formula; space group; theory; result
PmCrWO6; P-31c; r2SCAN+U; "ab-plane effective electron mass 5.5 m0; c-axis electron effective mass 1.9 m0"
Tl3DyTm2Se6; C2/m; r2SCAN+rVV10; "out-of-plane (⊥ ab) electron effective mass m* 0.73 m0; me* along b 0.90 m0; a-axis electron effective mass 0.91 m0"
C28H18N4O4S4; P-1; r2SCAN+rVV10; "me* at 6° from a 1.6 m0; electron effective mass me* at 12° from c 4.5 m0; conduction-band effective mass 11° off the ac-plane normal 7.5 m0"
MgHfCl6; P-31c; r2SCAN+rVV10; "ab-plane effective electron mass 5.5 m0; c-axis electron effective mass 21 m0"
ordered CuGa0.5Al0.5SeS; C2; r²SCAN; "electron effective mass m* along a direction tilted 19° from the reciprocal axis a* 0.18 m0; me* along b 0.19 m0; electron effective mass me* at 19° from c 0.20 m0"
Na2Ta2(P2O7)3; P63/m; r²SCAN; "ab-plane effective electron mass 1.8 m0; c-axis electron effective mass 3.0 m0"
Sr2ScInTe5; Cmc21; r2SCAN+rVV10; "a-axis electron effective mass 0.22 m0; c-axis electron effective mass 0.40 m0; me* along b 1.9 m0"
RbPdHCl6; P-1; r2SCAN+rVV10; "electron effective mass me* at 6° from c 0.98 m0; electron effective mass m* along a direction tilted 18° from the reciprocal axis a* 2.4 m0; electron effective mass me* at 14° to [1−10] 6.6 m0"